Crystal & System & Theory & Remark & ΔE_seg (reference: same defect in bulk MoSi2, negative = segregation favored) [eV] \\
\hline
diffusion of the pair of substitutional Ti and a vacancy on Si sites along the coincidence interface of tetragonal MoSi2(110) with Ti-terminated TiN(111) & lattices matched 4:9 by surface cells, in-plane rotation 0.1°, TiN lattice strained to fit by 0.9% and 0.6% & DFT-PBEsol & the same calculation in r2SCAN missed its lab check; an idealized interface & -0.81 \\
diffusion of the interstitial H along the coincidence interface of tetragonal MoSi2(110) with Ru(0001) & 7:19 surface unit cells, twist angle 4.2°, in-plane strain in Ru of 1.6% and 1.3% & RPBE & the same calculation in r2SCAN missed its lab check; an idealized interface & -0.91 \\
diffusion of the Mo vacancy along the coincidence interface of tetragonal MoSi2(110) with two sheets of graphene & matched at 4:13 surface cells, rotated by 13.9°, graphene strained by 2.1% and 1.8% & rev-vdW-DF2 & the same calculation in r2SCAN missed its lab check; an idealized interface & -2.04 \\
diffusion of the interstitial H along the coincidence interface of tetragonal MoSi2(110) with β-Si3N4(0001) & lattices matched 3:1 by surface cells, in-plane rotation 29.9°, Si3N4 lattice strained to fit by 3.1% and 2.8% & RPBE & the same calculation in r2SCAN missed its lab check; an idealized interface; some host atoms leave their sites in the lowest form & -1.81 \\